PBEsol+DMFT run on Nb2VAlN2 (Imm2) finished: largest persistent d-electron local moment in the paramagnet = 0.458 μ_B, highest instantaneous on-site magnetic moment of the d electrons = 1.898 μ_B, effective mass enhancement = 1.307